Computed values

## MgZn5Se6 in Cm
WC results
formation energy from the elements: -0.71 eV/atom